DFT results

compound & functional & remark & log10 of the doping limit in cm⁻³ \\
\hline
Ge, doped with 10^19.92 cm⁻³ Ga, grown at 800 °C & VASP (PBEsol with hybrid band edges) & in holes, at the solubility limit & 20.58 \\